| Formula | Space group | System | Method | Calculated band gap [eV] |
|---|---|---|---|---|
| Ti2Hf2CN | Pm | - | HSE | 0.00 |
| AlB2PAs2 | Imm2 | at p = 15 GPa | TASK | 0.90 |